Formula, Symmetry, System, Functional, Remark, Result
an interstitial O2 molecule in amorphous In-Zn oxide (In:Zn = 1:1), -, "at a site beside a void where it rests at charge 0 as a triplet O2 molecule, with O bonded to In at 2.60 Å, and O bonded to Zn at 2.29 Å, Zn at 2.40 Å", DFT-HSE06, "a learned potential made the glass; not checked against measurements, and a related check on crystals missed; one site in one model; includes a lasting rearrangement of the glass", Ec − ε(-1/0) 0.88 eV; Ec − ε(-2/-1) 0.03 eV
ZnInGaO4, R3m, "Re on Ga's site, with the pure elements as reservoirs", r2SCAN with HSE06 band edges, not checked against measurements, E_form (EF at midgap) 2.11 eV; lowest-formation-energy charge state at midgap 2 e
"hexafluoroacetylacetone (enol) adsorbed on bare θ-TaN(0001), ending in Ta", -, "molecular adsorption, coverage 1.12 nm⁻²", r2SCAN+rVV10, "this method missed its lab check; the surface is metastable, as it has a lower form; at best metastable, as a reacted form is lower in r2SCAN+rVV10", "electronic adsorption energy ΔE_ads, exothermic negative -4.94 eV"
the gas-phase dissociative electron attachment e⁻ + SiCl2(NMe3) → SiCl(NMe3)⁻ (as loosely held pieces) + Cl, -, -, CCSD(T)//ωB97X-D3(BJ), not checked against measurements, thermodynamic threshold energy at 0 K 4.19 eV
diamond-cubic germanium, "Fd-3m, #227", "Ge interstitial (Ge_{i}), at the measured lattice, charge +1, spin 1/2, about Cs symmetry, nucleus: Ge with 4 Ge at 2.44 to 2.45 Å, 5.68 Å from the atom with the most spin, mean of 2 alike", DFT-HSE06, this charge is never the stable one; the isotropic part lacks core polarization, ⁷³Ge Fermi contact hyperfine interaction -11.2 MHz; anisotropic ⁷³Ge hyperfine coupling constant b (A∥ = a + 2b) -1.31 MHz
Si(110) covered by a monolayer of hydrogen (one atom bound to each uppermost Si), -, "reaction PH2(tBu) → PH(tBu)* + H* (opening one of the surface's Si-Si bonds; PH2(tBu) = (tert-butyl)phosphine), surface cell area 1.25 nm², p = 10 Pa", transition-state theory on rev-vdW-DF2//r2SCAN+rVV10, "this method missed its lab check on sticking probabilities; the product can fall back, so it assumes a further step that takes 1 s", "log10(net TOF / s⁻¹) at 150 °C, without competing reactions -15.3; log10(net TOF / s⁻¹) at 250 °C, without competing reactions -14.5; log10(net TOF / s⁻¹) at 350 °C, without competing reactions -14.3; log10(net TOF / s⁻¹) at 450 °C, without competing reactions -14.0"
S diffusion in fcc Ag (bulk), -, -, RPBE, the same calculation in r2SCAN missed its lab check, "vacancy-mediated migration barrier of substitutional S on Ag sites, as an S–vacancy pair 0.44 eV; migration barrier of the S interstitial or interstitialcy 0.37 eV"
N_O in amorphous Ga-Zn oxide (Ga:Zn = 1:2), -, "oxygen site, original nearest neighbors: Ga 1.82 Å, Zn 1.92 Å, Zn 1.99 Å", DFT-r2SCAN, "a learned potential made the glass; not checked against measurements, and a related check on crystals missed; a single hole may be bound too weakly; one site in one model", Ec − ε(-1/0) 0.50 eV; ε(-1/0) − Ev 1.04 eV
amorphous HfO2 film surface with an areal OH density of 6.7/nm², -, "reaction Hf(NMe2)4 → HfC8H24N4(H)* (in which the surface's O-H bond parts, with what it took from the surface in brackets; Hf(NMe2)4 = tetrakis(dimethylamido)hafnium) at a full inhibitor layer of hexanethiol (bound by HexSH + OH* → C6H13S* + H2O; 4.2 per nm²), surface cell area 1.19 nm², p = 10 Pa", transition-state theory on r2SCAN+rVV10, not checked against measurements; one patch of a glass that a learned potential made; with estimated vibrations, "activation energy of the reaction from the adsorbed state, from the local Arrhenius slope at 250 °C 1.70 eV; log10 of the forward prefactor in s⁻¹ at 250 °C, with the adsorbed state as the initial state 7.2; log10 of the surface reaction rate constant relative to the adsorbed state, k in s⁻¹, T = 250 °C -9.2; log10 of the forward rate per site in s⁻¹ at 250 °C, ignoring the reverse reaction -18.2"
wurtzite AlN with Sc on 27.1% of the cation sites, -, "(0001) film at +1% biaxial strain, one quasi-random Al35Sc13N48 cell", DFT (LDA), not checked against measurements, unit-cell edge length a 3.243 Å; lattice constant c 4.882 Å
"H-transfer step from adsorbed CH2NH2 to the Co(0001) surface, CH2NH2* → CH2NH* + H*", -, -, harmonic transition-state theory on RPBE//rev-vdW-DF2, -, "200 °C forward rate constant, log10(k/s⁻¹) 3.9; 300 °C forward rate constant, log10(k/s⁻¹) 5.5; 400 °C forward rate constant, log10(k/s⁻¹) 6.7; base-10 logarithm of the per-site reverse rate constant in s⁻¹ at 300 °C and unit coverages 3.8"
wurtzite GaN co-doped with Li (2.08% of cation sites) and Hf (4.17% of cation sites), -, "unstressed, disorder represented by a single Ga45Hf2LiN48 quasirandom cell", DFT (LDA), not checked against measurements, electromechanical coupling coefficient k_t² 2.4 %
the reaction OSiO* → SiO* + O* on Si-terminated C54-TiSi2(111), -, -, r2SCAN+rVV10//rev-vdW-DF2, the same calculation in rev-vdW-DF2 missed its lab check; the surface itself rearranges, transition-state energy relative to the adsorbed reactant 0.61 eV
a-In-Zn-O (cation ratio In:Zn = 2:1), -, "O atom (neighbours Zn at 1.93 Å (which has 4 O), Zn at 2.03 Å (4 O), Zn at 2.05 Å (4 O), In at 2.22 Å (6 O)), defect-free, melt-quenched sample 1", LAK ΔSCF on r2SCAN geometries, not checked against measurements; a learned potential made the glass, "EB(O 1s) − ⟨EB(O 1s, defect-free film)⟩ 0.03 eV"
nickel disilicide (NiSi2), "Fm-3m, #225", P interstitial defect (P_{i}), RPBE, not checked against measurements; the real crystal may never be dilute in its defects; may not be converged with the cell's size, "formation energy above that of the most favorable P site, at the Ni-rich extreme where the formation energy of a native defect falls to zero 3.00 eV; formation energy above that of the most favorable P site, at the Si-rich extreme where the formation energy of a native defect falls to zero 2.42 eV; ΔEf relative to the most stable P site (midpoint chemical potentials) 2.67 eV"
gas-phase dissociative ionization e⁻ + PtMe → Pt⁺ + CH3 + 2 e⁻, -, -, PBE0-D3(BJ)//ωB97X-D3(BJ), not checked against measurements, thermodynamic threshold energy at 0 K 11.95 eV
fcc Ir Σ7 (321)[-111] symmetrical tilt boundary containing Cl, -, "solute at its minimum-energy site, area per solute 0.83 nm²", DFT-r2SCAN, -, smallest Cl-Ir spacing around the Cl solute 2.33 Å; Bader charge of the Cl solute -0.33 e; chlorine solute atomic volume from Voronoi analysis 16.3 Å^3
Ru(CH2C(CH)CH2) adsorbed on Ru/Si-terminated CsCl-type RuSi(110), -, -, r2SCAN+rVV10//rev-vdW-DF2, the same calculation in rev-vdW-DF2 missed its lab check, "formation energy with Ru(s), CH4(g) and H2(g) as reference states 5.39 eV"
gaseous GeCl2(PH3), -, name: dichloro(phosphine)germanium, ωB97M-V//ωB97X-D3(BJ), -, "ΔE_relax (cation, neutral geometry → cation geometry) -0.62 eV"
wurtzite GaN with Ca on 8.33% of the cation sites and Zr on 8.33% of the cation sites, -, "(0001) film at -2% biaxial strain, one quasi-random Ga40Ca4Zr4N48 cell", HSE06 on r2SCAN+rVV10 geometries, this method missed its lab check, calculated band-gap energy (counting any defect levels) 3.04 eV
the reaction Ru(PhEt)(chd)* → Ru(cyclo[C(CHCH3)CHCHCHCHCH])(chd)* + H* on Ru(0001), -, "PhEt: ethylbenzene, chd: 1,3-cyclohexadiene", r2SCAN+rVV10//rev-vdW-DF2, this method puts whole depositions too far uphill, reaction energy with each species adsorbed separately -2.93 eV
hydrogen interstitial (H_i) in a-In-Ga-Zn-O with In:Ga:Zn = 1:4:1, -, "O site avg., first neighbours = 1 In + 1 Ga + 2 Zn", DFT-r2SCAN, a learned potential made the glass; not checked against measurements, ΔE vs the average O site for the +1 charge state 0.01 eV
acidic hydrolysis of Si(OH)F2-F with H3O⁺ in aqueous solution (Si–F bond scission), -, "explicit solvation by 3 further H2O, 1 mol dm⁻³ etchant, by an associative mechanism", ωB97M-V/SMD//B3LYP-D4, "this method missed its lab check; probably too high, as the hydronium must stay beside the bond", "electronic energy of the pre-reaction complex with respect to the separated reactants -28.4 kJ/mol; electronic energy of the first transition state (Si-O bond formation) relative to the separated reactants -17.4 kJ/mol; electronic energy of the first intermediate (adduct) relative to the separated reactants -36.5 kJ/mol; electronic energy of the hydrogen-transfer transition state (TS2) referenced to the infinitely separated reactants -6.1 kJ/mol; Eel(INT2, adduct) − Eel(separated reactants) -29.8 kJ/mol; ΔEel(TS3, Si–F cleavage + H transfer) vs. separated reactants 10.2 kJ/mol"
amorphous SiO2 with 4.1 OH per nm², -, "reaction O-H* + Mo(NtBu)2(NMe2)2 → O-Mo(NtBu)2(NMe2)* + HNMe2 (Mo(NtBu)2(NMe2)2 = bis(tert-butylimido)bis(dimethylamido)molybdenum) at a full inhibitor layer of bis(dimethylamino)dimethylsilane (bound by SiMe2(NMe2)2 + H* → SiC4H12N* + C2H7N; 2.1 per nm²), 1.45 nm² cell, gas at 10 Pa", transition-state theory on HSE06-D3(BJ)//r2SCAN+rVV10, "not checked against measurements; from a constrained structure, not a true saddle; one patch of a glass that a learned potential made; the slab has a lower form; with estimated vibrations", "log10(net TOF / s⁻¹) at 150 °C, without competing reactions -10.7; log10(net TOF / s⁻¹) at 250 °C, without competing reactions -10.2; log10(net TOF / s⁻¹) at 350 °C, without competing reactions -9.8"
gaseous Rh(NH2)2, -, name: diamidorhodium, ωB97X-D3(BJ), -, Rh partial atomic charge (Hirshfeld) 0.31 e; net Hirshfeld charge per NH₂ group -0.16 e; spin population (Hirshfeld) of the rhodium atom 0.94; spin population per NH2 ligand (Hirshfeld) 0.03
bixbyite scandium sesquioxide, -, "O vacancy (V_{O}), charge +2, atom: Sc with 5 O at 1.96 to 2.09 Å, 2.3 Å from the defect", r2SCAN ΔSCF, "such values missed their lab check, which had only other elements", Sc 2p BE shift referenced to the same crystallographic site in the pristine host 0.41 eV; Sc 2p core-level binding energy shift relative to the average over Sc sites in the perfect crystal 0.49 eV; initial-state contribution to the Sc 2p core-level shift relative to the same site in the perfect crystal 0.45 eV; final-state term of the Sc 2p CLS (referenced to the equivalent site in the defect-free bulk) -0.04 eV
gaseous NiCpF, -, name: (cyclopentadienyl)fluoronickel, binary-encounter-Bethe (BEB) theory on Hartree-Fock orbitals with an ωB97M-V threshold, not checked against measurements; its ionization threshold is unsure; Hartree-Fock's electronic state may differ from DFT's, total electron ionization (EI) cross-section maximum 13.1 Å²; electron impact energy at maximum σ_ion 89 eV
IrAl (CsCl structure) Σ3 (22-1)/(001)[1-10] ATGB, -, -, DFT-r2SCAN, not checked against measurements, excess energy of the grain boundary per unit area 1.047 J/m^2; V_exc per unit area 0.41 Å
single Ru-for-Ir substitution 0.6 Å under the terminating Si plane of IrSi(011), -, indexed with b < a < c, BEEF-vdW on rescaled rev-vdW-DF2 geometries, the same calculation in rev-vdW-DF2 missed its lab check on pure metals, "energy to replace one iridium atom with ruthenium using the elemental solids as reservoirs 0.52 eV; seg. energy (ref. like site at depth 3.5 Å, negative favors this site) 0.21 eV"
solid Ir(cod)(C5H6B) (C5H6B has SMILES B1C=CC=C[CH-]1), -, "hypothetical molecular crystal built by substitution in the Rh analogue's structure, P21/c, 4 f.u. in the primitive cell, crystallographic disorder replaced by an ordered arrangement", rev-vdW-DF2, -, mean Ir–B bond distance 2.371 Å; mean Ir–C bond distance 2.232 Å; min. intermol. H-H dist. 2.01 Å; shortest intermolecular C···H distance 2.76 Å; shortest intermolecular B···H distance 3.03 Å
amorphous Al2O3 film surface with an areal OH density of 7.2/nm², -, "reaction WF6 → WF5* + F* at a full inhibitor layer of aniline (bound by aniline + OH* → C6H6N* + H2O; 4.5 per nm²), 1.11 nm² surface unit cell", rev-vdW-DF2//r2SCAN+rVV10, not checked against measurements; one patch of a glass that a learned potential made; the slab has a lower form, E(adsorbed products) − E(separated reactants) 2.29 eV
H2PO4⁻ attack on Si(OH)3-OH in aqueous solution with Si–O bond cleavage, -, "explicit solvation by 3 further H2O, 1 mol dm⁻³ etchant, by an associative mechanism", ωB97M-V/C-PCM//B3LYP-D4, this method missed its lab check, "Gibbs free energy barrier at 25 °C (largest rise from the reactants or any preceding minimum) 56.2 kJ/mol; log₁₀(k_TST/s⁻¹) per bond (25 °C, [etchant] = 1 M) 2.9"